ScCo2In (No. 225)
functional: r2SCAN meta-GGA
lowest Γ-point phonon frequency excluding acoustic modes (imaginary reported as negative): 201.9 cm-1

Zn3Ga2Se6 (R3), -1% uniaxial strain along [0001]
functional: DFT (PBEsol)
lowest Γ-point phonon frequency excluding acoustic modes (imaginary reported as negative): 51.26 cm-1

AgCuGa2O4 (No. 187), P = 3 GPa
functional: RS-DDH
calculated minimum direct energy gap: 3.364 eV

antifluorite dicalcium silicide, [001] axis strained uniaxially by +3%
functional: HSE06 hybrid DFT
calculated energy band gap: 0.95 eV
lab value: unstrained Ca2Si (Pnma): band gap 0.9 eV (298 K)

Sr2Pb2Ge2Sb3As (No. 8)
functional: B3LYP
remark: doubtful: it includes the strain energy of another functional's geometry
energy relative to the composition-weighted average of Sr2Ge4Sb3As and Sr2Pb4Sb3As in their Cm forms: 18.71 meV/atom

MgBeGe2P4 (No. 82)
functional: HSE06 hybrid DFT
lattice parameter along the a axis: 5.419 angstrom
c lattice constant: 10.71 angstrom
D_calc: 3.195 g/cm³
average nearest-neighbor distance: 2.277 angstrom
shortest center-to-vertex distance in the P coordination polyhedron: 2.214 angstrom
largest P–ligand distance in the first coordination shell: 2.473 angstrom

InGa4P2As3 (No. 160), under biaxial strain of +2.4% in the (0001) plane, other dimensions fixed
functional: r2SCAN meta-GGA
remark: without LO-TO splitting
ω_max(Γ): 360 cm-1

KYSe2 (No. 166)
functional: HSE06 hybrid DFT
calculated minimum direct energy gap: 3.712 eV

Zr4ZnSn (I422)
functional: r2SCAN meta-GGA
electronic DOS in a window of about ±0.2 eV centered on the Fermi energy: 0.995 states/eV per atom
orientationally averaged unscreened plasma frequency: 3.139 eV
unscreened plasma energy in the basal plane: 2.466 eV
Drude plasma energy ħω_p along the c axis: 4.171 eV
direction-averaged ρλ: 16.70 10⁻¹⁶ Ω m²
basal-plane ρλ: 23.57 10⁻¹⁶ Ω m²

Cd2HgSSe2 (No. 156)
functional: DFT (PBEsol)
heat of formation: -0.46 eV per atom

SrMgAgSn2 (No. 119)
functional: DFT (PBEsol)
remark: without LO-TO splitting
ω_max(Γ): 238 cm-1

AsSeCl (P3m1), +3% biaxial strain in the (0001) plane
functional: vdW-DF-C09
lowest Γ-point phonon frequency excluding acoustic modes (imaginary reported as negative): 105.0 cm-1